DFT results

cubic SrTiO3 (Pm-3m), Li-on-Ti substitution; HSE06 (remark: this charge state isn't settled); Li–O nearest-neighbour bond length for charge +1 1.81 Å; lithium displacement from the lattice site in the +1 charge state 0.35 Å; Li–O nearest-neighbour bond length for charge 0 1.84 Å; lithium displacement from the lattice site in the 0 charge state 0.35 Å; Li–O nearest-neighbour bond length for charge -3 2.06 Å; lithium displacement from the lattice site in the -3 charge state 0.01 Å